compound; space group; system; method; remark; result
pristine Si(100) in the p(2×2) buckled-dimer reconstruction after an uptake of 0.8 HBr nm⁻²; -; recoil ejection of SiBr from the surface, center-of-mass impulse on SiBr along the outward normal, with its Si atom 2.09 Å below the highest atom and 3 Si-Si bonds to the substrate, cell area 1.18 nm², T = 0 K; DFT (r2SCAN); Bader's method divides the host's own bonds unreliably; "QTAIM charge of the kicked Si atom prior to the kick 0.49 e; mean Bader charge on the bonded Si neighbors before the kick 0.29 e"
α-Al2O3; R-3c; Be on Al's site, net spin 3 μB at charge +2 and 2 μB at charge +1; HISS; "the spin is unsure; such values missed their lab check"; "relaxation energy in charge state +2, from the equilibrium geometry of charge state +1 1.51 eV; S (q = +2, from the q = +1 geometry) 22; ħω_eff, charge state q = +2, along the +2/+1 configuration coordinate 60 meV; relaxation energy in charge state +1, from the equilibrium geometry of charge state +2 1.53 eV; S (q = +1, from the q = +2 geometry) 21; ħω_eff, charge state q = +1, along the +2/+1 configuration coordinate 64 meV"
bare (0001)-oriented slab of hexagonal La₂O₃; -; C atom (bonded to O and 2 C) of intact adsorbed acetylacetone (enol), coverage = 0.83/nm2; r2SCAN+rVV10; at best metastable, as a reacted form is lower; "r(C-O) 1.31 Å; shortest C–C bond 1.37 Å; length of the longest carbon–carbon bond 1.51 Å; perpendicular height above the outermost heavy atom of the adsorbate-free substrate 2.1 Å"
aqueous oxidation of the Si-Si bond of SiF3-SiF3 (a cluster model of silicon) by peracetic acid; -; stepwise oxidation mechanism, 3 additional explicit waters, etchant concentration 1 mol/L; ωB97M-V/SMD//B3LYP-D4; this method missed its lab check; "electronic energy of the third intermediate relative to the separated reactants (with the bond whole) -80.8 kJ/mol; electronic energy of the fourth intermediate relative to the separated reactants (with the bond whole) -80.4 kJ/mol; electronic energy of the fifth transition state relative to the separated reactants (2 Si-O bonds form, Si-Si breaks and O-O breaks) -58.8 kJ/mol; electronic energy of the exit-channel complex relative to the separated-reactant asymptote -673.3 kJ mol⁻¹"